Boltzmann equation in r2SCAN+D4, with Cl's mass set to 1 gives GeCl [R3̄m] (temperature: 300, mass of: Cl, mass: 1.0) a phonon mean free path at 50% cumulative lattice thermal conductivity at 300 K (BTE, r2SCAN, one element's mass changed) of 37.4 nm.